First-principles data

1. monoclinic HfO2(-111), initially bare, with 0.8 HBr per nm² added, recoil ejection of Br from the surface, PKA: outermost Br with 3 Br–Hf bonds to the surface, direction: outward normal, cell: 1.31 nm², temperature: 0 K: r2SCAN molecular dynamics (remark: not checked against measurements; it probably comes clear as an ion, and the cost of making it neutral is counted) estimated residual outward kinetic energy of Br after escape, for a recoil energy of 5.594 eV 0.10 eV